Simulation summary

In experiments on K3Sb (Fm-3m), the band gap is 1.4 eV (cubic, p-type photocathode). At the HSE06 level, cubic tripotassium antimonide shows a theoretical widest gap near the Fermi level of 1.519 eV and a theoretical gap between filled and empty levels of 1.519 eV. According to WC, a freestanding sheet of S₅Se₃Sn₄ (remark: doubtful) has an ionization energy of 6.13 eV. At the PBE level, the neutral Na vacancy in sodium hydride (NaH) (Fm3̄m, no. 225) (supercell size: 32 atoms) shows a net spin moment of the cell of 1 μB and a largest spin moment on one atom of 0.025 μB. According to r2SCAN, TiSnS4 (Imma) has a theoretical band gap of 0.29 eV. At the PBEsol level, the CGe₅ (112̄0) surface (P3m1, no. 156) (slab thickness = 5.7 Å) shows a work function of 4.62 eV. According to LAK, the IrSSb (100) surface (Pmn2₁, no. 31) (slab thickness = 9.6 Å) has an electron affinity of 4.93 eV. According to PBEsol, the (110) surface of SiCO4 (C2221) (13.3 Å film) has a mean distance to the nearest neighbour of 1.398 Å, a distance between the film's outermost nuclei of 14.09 Å and a shortest distance between two atoms of 1.192 Å. At the PBE level, HfNbS4 (P2/m) (remark: doubtful: it includes the strain energy of another functional's geometry) shows an energy of formation of -1.26 eV/atom.